Calculations on the reaction O-H* + Ru(C6H6)(chd) → O-Ru(C6H6)(chd·H)* (Ru(C6H6)(chd) = (benzene)(1,3-cyclohexadiene)ruthenium) at a full inhibitor layer of (dimethylamino)trimethylsilane (bound by SiMe3(NMe2) + H* → SiC3H9* + C2H7N; 2.8 per nm²), less one molecule per cell, on a-SiO2 with a surface OH coverage of 4.1 per nm² (surface cell area 1.45 nm²) with optB88-vdW//r2SCAN+rVV10 (remark: not checked against measurements; an unconfirmed saddle; one patch of a glass that a learned potential made; the slab has a lower form) yield an E_TS − E(separated reactants) of 0.46 eV, an activation energy E_a referenced to the adsorbed state of 1.37 eV and a shift of the transition-state energy by the inhibitor, inhibited less uninhibited surface, each at its best site of 0.98 eV. With r2SCAN with semicore states, we obtain for an O atom (bonded to 1 In and 2 Ga at 1.84 to 2.19 Å) in amorphous InGaZnO4 (cooled at 3 K/ps) (defect-free, quenched sample 2) (remark: such values missed their lab check; a learned potential made the glass) a C_Q (e²qQ/h) of ¹⁷O of 5.37 MHz. Calculations on XeF2 on the chlorinated (-111) surface of monoclinic HfO2, carrying 2.3 terminal and 6.9 bridging Cl per nm² (coverage 0.76 per nm², reacted: split into Xe (unbound) and 2 × F (on Hf), 2 Xe-F bonds opened) with RPBE-D3//r2SCAN+rVV10 (remark: not checked against measurements; other products may be lower) yield a reactive chemisorption energy, gas-phase reference (negative = exothermic) of -3.16 eV.